Computed values

Crystal	Space group	Case	Method	Remark	Result
NbMo3S7Se	Pm	Se_Mo× (next to 6 S), calculated in a cell of 24 atoms	rVV10	-	D(E) averaged from about 0.4 eV below to about 0.4 eV above EF 0.250 states/eV per atom
W2TiSi2C5	P3m1	Ga_Si (site 2 of 2), substituted fraction x = 1/8	TM	-	D(E) averaged from about 0.4 eV below to about 0.4 eV above EF 0.377 states/eV per atom
Sr2Cu3Ga4Ge	P-4m2	Sn_Ge, substituted fraction x = 1/4	WC	-	D(E) averaged from about 0.4 eV below to about 0.4 eV above EF 0.387 states/eV per atom
Ba4MgIn	P4/mmm	V_Ba× (4-fold site), calculated in a cell of 24 atoms	WC	-	D(E) averaged from about 0.4 eV below to about 0.4 eV above EF 0.979 states/eV per atom
Nb5Se4	I4/m	-	WC	-	D(E) averaged from about 0.4 eV below to about 0.4 eV above EF 0.566 states/eV per atom
Nb6FeSn	Pm-3	Sb_Sn, substituted fraction x = 1/4	r2SCAN	doubtful: the cells may be in different spin or electronic states, so their differences needn't come from the stated change	D(E) averaged from about 0.4 eV below to about 0.4 eV above EF 0.931 states/eV per atom
IrNi7	Fm-3m	-	PBEsol	-	D(E) averaged from about 0.4 eV below to about 0.4 eV above EF 1.567 states/eV per atom; spin polarization near EF -43.10 %; max. atomic spin moment ms 0.823 μB
L12 VPd3	-	-	r2SCAN	not the ground state; doubtful	D(E) averaged from about 0.4 eV below to about 0.4 eV above EF 0.902 states/eV per atom; spin polarization near EF 54.10 %
CaCuO2	P4/mmm	Te_Cu, substituted fraction x = 1/8	BEEF-vdW	-	D(E) averaged from about 0.4 eV below to about 0.4 eV above EF 0.148 states/eV per atom
TaNb3W4	Pmmm	Mo_W (next to 8 Nb), 25% Mo doping	r2SCAN+SOC	-	D(E) averaged from about 0.4 eV below to about 0.4 eV above EF 0.711 states/eV per atom
Sc4InAl	Amm2	-	SG4	-	D(E) averaged from about 0.4 eV below to about 0.4 eV above EF 1.161 states/eV per atom
Sr2Au3Zn4Al	P-4m2	-	r2SCAN+SOC	-	D(E) averaged from about 0.4 eV below to about 0.4 eV above EF 0.421 states/eV per atom
Au3In4Bi3	P3m1	Zn_Au (next to 3 Au and 4 In), substituted fraction x = 1/9	HSE06	-	D(E) averaged from about 0.4 eV below to about 0.4 eV above EF 0.342 states/eV per atom
CsCu4Se3	P4/mmm	V_Cu×, calculated in a cell of 32 atoms	SOGGA	-	D(E) averaged from about 0.4 eV below to about 0.4 eV above EF 0.535 states/eV per atom
VCr2Mn3	P4/mmm	-	PBEsol	-	D(E) averaged from about 0.4 eV below to about 0.4 eV above EF 1.345 states/eV per atom
Ti5Nb3C4	Cm	B_i×, calculated in a cell of 24 atoms	HSE06	-	D(E) averaged from about 0.4 eV below to about 0.4 eV above EF 0.380 states/eV per atom
NbMo3S2Se6	P3m1	neutral Mo vacancy (site 3 of 3), 36-atom cell	vdW-DF-cx	-	D(E) averaged from about 0.4 eV below to about 0.4 eV above EF 0.412 states/eV per atom
SrCaZn2Si2	P-3m1	neutral Si vacancy, 24-atom cell	TASK	-	D(E) averaged from about 0.4 eV below to about 0.4 eV above EF 0.315 states/eV per atom
Lu4As2SbBi	P2/m	-	BEEF-vdW	-	D(E) averaged from about 0.4 eV below to about 0.4 eV above EF 0.173 states/eV per atom
Ca4Ag2InGa	R-3m	Si_Ga, substituted fraction x = 1/4	PBEsol	-	D(E) averaged from about 0.4 eV below to about 0.4 eV above EF 0.605 states/eV per atom
UAsSb	P4/nmm	-	r2SCAN-L	-	D(E) averaged from about 0.4 eV below to about 0.4 eV above EF 1.114 states/eV per atom; max. atomic spin moment ms 2.002 μB
MgRh2Pt	P4/mmm	Pd_Rh, substituted fraction x = 1/16	r2SCAN+SOC	-	D(E) averaged from about 0.4 eV below to about 0.4 eV above EF 0.774 states/eV per atom
Fe13Ir3	P4/mmm	-	PBEsol	-	D(E) averaged from about 0.4 eV below to about 0.4 eV above EF 0.858 states/eV per atom; spin polarization near EF 8.17 %; GH 100.2 GPa; aggregate Young's modulus Y (VRH) 259.8 GPa; c11 297.4 GPa; c12 171.2 GPa
Ba2AgB2O6	C2/m	-	vdW-DF-cx	-	D(E) averaged from about 0.4 eV below to about 0.4 eV above EF 0.120 states/eV per atom